With DFT-r2SCAN, we obtain for intermetallic Mg5Au4Zn2 in C2/m, #12 an Au–Zn nearest-neighbor distance of 2.62 Å and a Mg–Au nearest-neighbor distance of 2.77 Å.
Calculations on the zirconium hydride Zr5H8 in I4/m, #87 with DFT-r2SCAN yield a Zr–H nearest-neighbor distance of 2.07 Å.
With r2SCAN+U, we obtain for the silver nickel fluoride Ag4NiF6 in P4/mnc, #128 a Ni–F nearest-neighbor distance of 1.98 Å and an Ag–F nearest-neighbor distance of 2.46 Å.
With DFT-r2SCAN, we obtain for intermetallic LaYZnIn in F-43m, #216 a La–In nearest-neighbor distance of 3.27 Å, a La–Zn nearest-neighbor distance of 3.27 Å and an Y–Zn nearest-neighbor distance of 3.27 Å.